DFT-PBE gives CrAu [P4/mmm] a formation energy of 0.05 eV/atom.
As measured, Li2O (Fm-3m) has a formation enthalpy of -142.4 kcal/mol (fluorite type, 298 K). DFT-PBE predicts that lithia (Li2O) [Fm-3m] has a formation energy of -1.84 eV/atom.
r2SCAN+rVV10 gives PbYCl5 [P21/c] a formation energy of -2.16 eV/atom.
r2SCAN+rVV10 predicts that Li2AuBi [F-43m] has a formation energy of -0.45 eV/atom.
DFT-PBE gives Ca3BiCl3 [Pm-3m] a formation energy of -1.81 eV/atom.
r2SCAN+U predicts that Na4FeO5 [C2/m] has a formation energy of -1.42 eV/atom.
optB86b-vdW predicts that Rb2PdS3 [P2_1/m] has a formation energy of -0.88 eV/atom.
r2SCAN+U predicts that Y2CoPa4O14 [C2/m] has a formation energy of -3.79 eV/atom.